Calculated properties

| compound | system | theory | remark | Cl–Ta bond length [Å] | height above the topmost non-hydrogen atom of the adsorbate-free surface [Å] |
|---|---|---|---|---|---|
| surface-hydroxylated m-ZrO2(-111) (4.5 OH_br/nm²) | Cl atom (in Cl4Ta; bonded to Ta) of the adsorbed product of the step O-H* + TaCl5 → O-TaCl4* + HCl, coverage 0.75 per nm² | r²SCAN+rVV10 | the product may have lower forms | 2.33 | 3.4 |